crystal; lab value; functional; bulk modulus [GPa]
CsCl-type cobalt monoaluminide; bulk modulus 162 GPa (CsCl type); DFT (PBE); 179